Formula & Space group & Method & Result \\
\hline
zirconium titanium nitride Zr₂TiN₃ & Immm, #71 & r²SCAN & Zr 4d contribution to N(E_F) in states per eV per Zr atom 0.41; Ti 3d contribution to N(E_F) in states per eV per Ti atom 1.06; N 2p contribution to N(E_F) in states per eV per N atom 0.11 \\
hexagonal perovskite VBaS₃ & - & r²SCAN & Ba 5d contribution to N(E_F) in states per eV per Ba atom 0.049; V 3d contribution to N(E_F) in states per eV per V atom 1.37; S 3p contribution to N(E_F) in states per eV per S atom 0.22 \\
Y-Cu-Ga compound YCu₄Ga₈ & I4/mmm, #139 & r²SCAN & Y 4d contribution to N(E_F) in states per eV per Y atom 0.50; Cu 3d contribution to N(E_F) in states per eV per Cu atom 0.099; Ga 4s contribution to N(E_F) in states per eV per Ga atom 0.11; Ga 4p contribution to N(E_F) in states per eV per Ga atom 0.20 \\
Ca-Cu-Al compound Ca₆Cu₂Al & Immm, #71 & r²SCAN & Ca 3d contribution to N(E_F) in states per eV per Ca atom 0.56; Cu 3d contribution to N(E_F) in states per eV per Cu atom 0.053; Al 3p contribution to N(E_F) in states per eV per Al atom 0.93 \\
Ba-Rh-Ga compound BaRhGa₆ & P4/mmm, #123 & r²SCAN & Ba 5d contribution to N(E_F) in states per eV per Ba atom 0.43; Rh 4d contribution to N(E_F) in states per eV per Rh atom 0.41; Ga 4s contribution to N(E_F) in states per eV per Ga atom 0.030; Ga 4p contribution to N(E_F) in states per eV per Ga atom 0.31 \\
W-Rh-Pt compound WRhPt₆ & I4/mmm, #139 & r²SCAN & W 5d contribution to N(E_F) in states per eV per W atom 0.99; Rh 4d contribution to N(E_F) in states per eV per Rh atom 1.68; Pt 5d contribution to N(E_F) in states per eV per Pt atom 0.91 \\
Sc-Mg-Au-Sn compound Sc₂MgAu₄Sn & R3̄m, #166 & r²SCAN & Sc 3d contribution to N(E_F) in states per eV per Sc atom 0.99; Au 5d contribution to N(E_F) in states per eV per Au atom 0.075; Sn 5s contribution to N(E_F) in states per eV per Sn atom 0.020; Sn 5p contribution to N(E_F) in states per eV per Sn atom 0.28 \\
ScTi4N5 & Immm & r²SCAN & Sc 3d contribution to N(E_F) in states per eV per Sc atom 0.24; Ti 3d contribution to N(E_F) in states per eV per Ti atom 0.72; N 2p contribution to N(E_F) in states per eV per N atom 0.095 \\
Cu-Ag compound Cu₄Ag₃ & I4/mmm, #139 & r²SCAN & Cu 3d contribution to N(E_F) in states per eV per Cu atom 0.095; Ag 4d contribution to N(E_F) in states per eV per Ag atom 0.044 \\
calcium nickel arsenide CaNiAs & I4₁md, #109 & r²SCAN & Ca 3d contribution to N(E_F) in states per eV per Ca atom 0.19; Ni 3d contribution to N(E_F) in states per eV per Ni atom 0.68; As 4s contribution to N(E_F) in states per eV per As atom 0.016; As 4p contribution to N(E_F) in states per eV per As atom 0.43 \\
CsPb2HgBr8 & P-1 & r2SCAN+rVV10 & Pb 6s contribution to N(E_F) in states per eV per Pb atom 0.001; Pb 6p contribution to N(E_F) in states per eV per Pb atom 0.003; Hg 5d contribution to N(E_F) in states per eV per Hg atom 0.001; Br 4p contribution to N(E_F) in states per eV per Br atom 0.059 \\
Ti-Mn-Co-Pt compound TiMnCoPt & F4̄3m, #216 & r²SCAN & Ti 3d contribution to N(E_F) in states per eV per Ti atom 0.89; Mn 3d contribution to N(E_F) in states per eV per Mn atom 0.13; Co 3d contribution to N(E_F) in states per eV per Co atom 0.11; Pt 5d contribution to N(E_F) in states per eV per Pt atom 0.12 \\